Calculated properties

r2SCAN+rVV10 predicts that CsGdSnS4 (space group P2_1) has a formation enthalpy of -1.45 eV per atom.